First-principles data

[HSE] Fe-Pt-Ni compound Fe3Pt2Ni in C2/m, no. 12, (010)-oriented surface, film thickness 7.9 Å: density of states within about 0.2 eV of the Fermi level = 0.324 states/eV per atom, spin polarisation near the Fermi level = 5.61 %, largest spin moment on one atom = 3.513 μB
[vdW-DF2] NbRhCo4 in F-43m, neutral Co vacancy, 24-atom cell, from the pure elements (remark: doubtful: it includes the strain energy of another functional's geometry): formation energy = 0.3 eV
[r²SCAN] C1 Hf4 O2 Zr2 in C2/m, no. 12: bulk modulus = 175 GPa
[GGA-PBEsol] NiSb7Te6 in C2/m, close pair (remark: doubtful): interaction energy of the pair (negative for attraction) = -0.210 eV
[r²SCAN] Y-Ni-Pb compound Y5NiPb3 in P63/mcm, no. 193, neutral Pb monovacancy, 36 atoms per supercell: density of states within about 0.4 eV of the Fermi level = 0.711 states/eV per atom
[LDA] InGa2TeSe2 in P3m1, Bi substituting for Te (site 2 of 2), 1 in 8 (remark: doubtful: it includes the strain energy of another functional's geometry): substitution energy = 1.4 eV
[EV93] vanadium niobium oxide (VNbO4) in P-6m2, no. 187, neutral Nb-on-vanadium antisite defect, 24 atoms per supercell: density of states within about 0.4 eV of the Fermi level = 0.487 states/eV per atom, spin polarisation near the Fermi level = -14.79 %, net spin moment of the cell = 3.333 μB, largest spin moment on one atom = 0.958 μB
[HSE] Pt-Cu-In compound Pt3Cu2In in Cmmm, no. 65, (010)-oriented surface, film thickness 6.0 Å (remark: doubtful: it includes the strain energy of another functional's geometry): surface energy = 1.4 J/m2